First-principles data

bismuth-I, (101̄1) slab, 7.5-Å-thick slab by DFT-PBE (remark: doubtful) → workfunction 4.32 eV [experimental value: Bi (rhombohedral, R-3m): work function 4.4 eV (photoelectric)]
Si₂TiZr in Pmc2₁, No. 26, (010) slab, 5.1-Å-thick slab by DFT (LDA) → workfunction 3.82 eV
AuGeY in P6₃mc, No. 186, (112̄0) slab, 8.9-Å-thick slab by DFT-PBE → workfunction 3.83 eV
FeI2, sheet, under +0.5% of biaxial strain in its plane by DFT (r2SCAN) (remark: not the ground state) → workfunction 5.11 eV
pyrolusite (manganese dioxide), (001) slab, 5.7-Å-thick slab by DFT-PBEsol (remark: not the ground state) → workfunction 5.62 eV [experimental value: MnO2 (β, P42/mnm): work function 5.38 eV (pyrolytic, high vacuum after heat treatment)]
LaNiZn in P6̄2m, No. 189, (101̄0) slab, 18.5-Å-thick slab by PW91 → workfunction 2.71 eV
indium antimonide, thin (100)-oriented layer, with a thickness of about 8 Å by DFT-PBE → workfunction 4.38 eV
CrB-type strontium monosilicide, (100) slab, 9.6-Å-thick slab by DFT-PBE → workfunction 3.23 eV
N₂NbTa in P6̄m2, No. 187, (112̄0) slab, 5.9-Å-thick slab by DFT (LDA) → workfunction 4.43 eV
C₂HfZr in R3̄m, No. 166, (112̄0) slab, 6.6-Å-thick slab by DFT (LDA) → workfunction 3.21 eV
NbO2 in C2/m, (100) surface, 18.4 Å film by DFT (r2SCAN) → workfunction 2.74 eV
Bi₂GaIn, thin (001)-oriented layer, approximately 15 Å thick, with As on the outermost Bi sites by DFT-PBEsol → workfunction 5.06 eV